Computed values

Crystal	System	Functional	Remark	Log10 of the reaction probability per collision from the gas (300 °C, if the layer doesn't block it)
reaction Rh(C2H4)2(Cp)* → Rh(C2H4)2* + (Cp)* on Rh(111) precovered with 5.1 O per nm²	supercell area of 1.57 nm²	harmonic transition-state theory on rev-vdW-DF2	this method missed its lab check on clean surfaces' barriers; any barrier to entering the layer is left out; only an estimate, as no saddle converged; may be too fast, as any rise to the separated fragments isn't counted	-2.1